Computed values

formula	symmetry	method	result
Ca2MgScS4	P2/m	r2SCAN	electrons per atom (filled shells, Sc 3d) 1.8; electrons per atom (filled shells, S 3p) 5.3; band centre from the Fermi level (filled shells, S 3p) -4.97 eV
Pd7SnSb2Te2	I4/mmm	r2SCAN	electrons per atom (filled shells, Te 5p) 4.1; band centre from the Fermi level (filled shells, Te 5p) -3.39 eV
C18H22Cl4N10O3Re2	C2/m	r²SCAN+rVV10	electrons per atom (filled shells, Re 5d) 4.7; band centre from the valence band top (filled shells, Re 5d) -3.75 eV; electrons per atom (filled shells, C 2p) 2.8; band centre from the valence band top (filled shells, C 2p) -5.98 eV; electrons per atom (filled shells, O 2p) 4.7; band centre from the valence band top (filled shells, O 2p) -4.14 eV
Sc5Ni2Au	I4/mcm	r2SCAN	electrons per atom (filled shells, Sc 3d) 1.9; band centre from the Fermi level (filled shells, Sc 3d) -1.66 eV; electrons per atom (filled shells, Ni 3d) 8.9; band centre from the Fermi level (filled shells, Ni 3d) -2.30 eV; electrons per atom (filled shells, Au 5d) 9.6; band centre from the Fermi level (filled shells, Au 5d) -5.24 eV
ScZr3Sn	P-1	r2SCAN	electrons per atom (filled shells, Sc 3d) 1.8; band centre from the Fermi level (filled shells, Sc 3d) -1.24 eV; electrons per atom (filled shells, Zr 4d) 3.1; band centre from the Fermi level (filled shells, Zr 4d) -1.44 eV; electrons per atom (filled shells, Sn 5s) 1.3; band centre from the Fermi level (filled shells, Sn 5s) -8.02 eV
Ba2ErCl7	P21/c	r²SCAN+rVV10	electrons per atom (filled shells, Ba 5p) 6.0; band centre from the valence band top (filled shells, Ba 5p) -10.58 eV; electrons per atom (filled shells, Er 5d) 1.7; electrons per atom (filled shells, Cl 3p) 5.6; band centre from the valence band top (filled shells, Cl 3p) -1.39 eV
Na3NpS4	P2/c	r2SCAN	electrons per atom (filled shells, Np 6d) 2.6; electrons per atom (filled shells, Np 5f) 3.9; band centre from the valence band top (filled shells, Np 5f) -1.17 eV; electrons per atom (filled shells, S 3p) 4.7; band centre from the valence band top (filled shells, S 3p) -1.88 eV
K2Mo2O5(C2O4)2·2H2O	P21/c	r²SCAN+U+rVV10	electrons per atom (filled shells, K 3p) 6.0; band centre from the valence band top (filled shells, K 3p) -10.62 eV; electrons per atom (filled shells, Mo 4d) 3.4; band centre from the valence band top (filled shells, Mo 4d) -3.91 eV; electrons per atom (filled shells, H 1s) 0.4; band centre from the valence band top (filled shells, H 1s) -7.09 eV
Sc2Ni3Ru	P63/mmc	r2SCAN	electrons per atom (filled shells, Sc 3d) 1.9; band centre from the Fermi level (filled shells, Sc 3d) -2.31 eV; electrons per atom (filled shells, Ni 3d) 8.8; band centre from the Fermi level (filled shells, Ni 3d) -2.15 eV; electrons per atom (filled shells, Ru 4d) 7.6; band centre from the Fermi level (filled shells, Ru 4d) -2.59 eV
C12H5Cl2F4Hg2NO2	P21	r²SCAN+rVV10	electrons per atom (filled shells, F 2p) 5.2; band centre from the valence band top (filled shells, F 2p) -5.85 eV
Ag2H2P2O7	Fddd	r2SCAN	electrons per atom (filled shells, Ag 4d) 10; band centre from the valence band top (filled shells, Ag 4d) -1.03 eV; electrons per atom (filled shells, H 1s) 0.4; band centre from the valence band top (filled shells, H 1s) -8.99 eV; electrons per atom (filled shells, P 3p) 1.1; band centre from the valence band top (filled shells, P 3p) -6.63 eV
CmNbO4	P2/c	r2SCAN	electrons per atom (filled shells, O 2p) 4.8; band centre from the valence band top (filled shells, O 2p) -2.94 eV
MgVFe4	F-43m	r2SCAN	electrons per atom (filled shells, V 3d) 3.9; band centre from the Fermi level (filled shells, V 3d) -2.01 eV; electrons per atom (filled shells, Fe 3d) 6.8; band centre from the Fermi level (filled shells, Fe 3d) -2.62 eV
MgIr2Zn3Ge2	P3m1	r2SCAN	electrons per atom (filled shells, Ge 4p) 3.3; band centre from the Fermi level (filled shells, Ge 4p) -4.11 eV
Mg16AuZn12	Cm	r2SCAN	electrons per atom (filled shells, Au 5d) 9.8; band centre from the Fermi level (filled shells, Au 5d) -5.33 eV; electrons per atom (filled shells, Zn 3d) 10; band centre from the Fermi level (filled shells, Zn 3d) -7.68 eV
ScPd2Ag	P4/mmm	r2SCAN	electrons per atom (filled shells, Sc 3d) 1.7; band centre from the Fermi level (filled shells, Sc 3d) -3.56 eV; electrons per atom (filled shells, Pd 4d) 9.4; band centre from the Fermi level (filled shells, Pd 4d) -3.86 eV; electrons per atom (filled shells, Ag 4d) 9.7; band centre from the Fermi level (filled shells, Ag 4d) -5.90 eV
NiPdSb6	C2/m	r²SCAN+rVV10	electrons per atom (filled shells, Ni 3d) 8.9; band centre from the Fermi level (filled shells, Ni 3d) -2.66 eV; electrons per atom (filled shells, Pd 4d) 9.2; band centre from the Fermi level (filled shells, Pd 4d) -4.23 eV; electrons per atom (filled shells, Sb 5s) 1.7; band centre from the Fermi level (filled shells, Sb 5s) -9.66 eV
Hf2CBi	P63/mmc	r2SCAN	electrons per atom (filled shells, Hf 5d) 3.0; electrons per atom (filled shells, C 2p) 3.3; band centre from the Fermi level (filled shells, C 2p) -3.98 eV; electrons per atom (filled shells, Bi 6s) 1.7; band centre from the Fermi level (filled shells, Bi 6s) -11.80 eV; electrons per atom (filled shells, Bi 6p) 3.4
C8H18N3S3V	P21	r²SCAN+rVV10	electrons per atom (filled shells, N 2p) 3.2; band centre from the valence band top (filled shells, N 2p) -5.06 eV; electrons per atom (filled shells, H 1s) 0.7; band centre from the valence band top (filled shells, H 1s) -6.05 eV; electrons per atom (filled shells, V 3d) 3.6; band centre from the valence band top (filled shells, V 3d) -2.15 eV
AgCdRhF6	P42nm	r2SCAN	electrons per atom (filled shells, F 2p) 5.7; band centre from the valence band top (filled shells, F 2p) -4.68 eV
Ba2TiVO6	I4/mmm	r²SCAN+U	electrons per atom (filled shells, Ba 5p) 5.9; band centre from the valence band top (filled shells, Ba 5p) -10.93 eV; electrons per atom (filled shells, Ti 3d) 2.0; band centre from the valence band top (filled shells, Ti 3d) -3.85 eV; electrons per atom (filled shells, V 3d) 3.0; band centre from the valence band top (filled shells, V 3d) -3.36 eV
La2CrO5	Pnma	r²SCAN+U	electrons per atom (filled shells, La 5d) 1.1; band centre from the valence band top (filled shells, La 5d) -3.30 eV; electrons per atom (filled shells, La 4f) 0.2; band centre from the valence band top (filled shells, La 4f) -2.25 eV; electrons per atom (filled shells, Cr 3d) 4.0; band centre from the valence band top (filled shells, Cr 3d) -3.27 eV
PtCu2	C2/m	r2SCAN	electrons per atom (filled shells, Pt 5d) 9.2; band centre from the Fermi level (filled shells, Pt 5d) -3.10 eV; electrons per atom (filled shells, Cu 3d) 9.8; band centre from the Fermi level (filled shells, Cu 3d) -2.50 eV
Ti3PtC	R-3c	r2SCAN	electrons per atom (filled shells, Ti 3d) 2.8; band centre from the Fermi level (filled shells, Ti 3d) -2.41 eV; electrons per atom (filled shells, Pt 5d) 8.8; band centre from the Fermi level (filled shells, Pt 5d) -4.07 eV; electrons per atom (filled shells, C 2p) 3.5; band centre from the Fermi level (filled shells, C 2p) -3.64 eV
La2FeGa2Ge4	I4/mmm	r2SCAN	electrons per atom (filled shells, Ga 4s) 1.2; band centre from the Fermi level (filled shells, Ga 4s) -6.23 eV; electrons per atom (filled shells, Ga 4p) 1.9; band centre from the Fermi level (filled shells, Ga 4p) -3.64 eV; electrons per atom (filled shells, Ge 4s) 1.4; band centre from the Fermi level (filled shells, Ge 4s) -8.58 eV
BaCoP2O7	P21/c	r²SCAN+U	electrons per atom (filled shells, O 2p) 5.1; band centre from the valence band top (filled shells, O 2p) -3.29 eV
FeNi7	Fm-3m	r2SCAN	electrons per atom (filled shells, Fe 3d) 6.6; band centre from the Fermi level (filled shells, Fe 3d) -3.67 eV; electrons per atom (filled shells, Ni 3d) 8.8; band centre from the Fermi level (filled shells, Ni 3d) -2.40 eV
Zn4MnTe4Se	I-4	r²SCAN+rVV10	electrons per atom (filled shells, Zn 3d) 10; band centre from the valence band top (filled shells, Zn 3d) -6.82 eV; electrons per atom (filled shells, Mn 3d) 5.4; band centre from the valence band top (filled shells, Mn 3d) -2.96 eV; electrons per atom (filled shells, Te 5s) 1.9; band centre from the valence band top (filled shells, Te 5s) -11.04 eV
C20H18Cl4N8Pd2	P-1	r²SCAN+rVV10	electrons per atom (filled shells, H 1s) 0.7; band centre from the valence band top (filled shells, H 1s) -6.51 eV; electrons per atom (filled shells, Cl 3p) 5.5; band centre from the valence band top (filled shells, Cl 3p) -1.71 eV
Mn2PtGe	P4/mmm	r2SCAN	electrons per atom (filled shells, Mn 3d) 5.6; band centre from the Fermi level (filled shells, Mn 3d) -3.29 eV; electrons per atom (filled shells, Pt 5d) 9.0; band centre from the Fermi level (filled shells, Pt 5d) -3.96 eV; electrons per atom (filled shells, Ge 4s) 1.6; band centre from the Fermi level (filled shells, Ge 4s) -9.24 eV
Sr3Pt8Ga	R3m	r2SCAN	electrons per atom (filled shells, Pt 5d) 9.1; band centre from the Fermi level (filled shells, Pt 5d) -3.15 eV; electrons per atom (filled shells, Ga 4s) 1.6; band centre from the Fermi level (filled shells, Ga 4s) -5.54 eV; electrons per atom (filled shells, Ga 4p) 1.9; band centre from the Fermi level (filled shells, Ga 4p) -3.69 eV
CaZn2As2	P-3m1	r2SCAN	electrons per atom (filled shells, Zn 3d) 10; band centre from the valence band top (filled shells, Zn 3d) -7.51 eV; electrons per atom (filled shells, As 4s) 1.8; band centre from the valence band top (filled shells, As 4s) -11.16 eV; electrons per atom (filled shells, As 4p) 4.8; band centre from the valence band top (filled shells, As 4p) -2.87 eV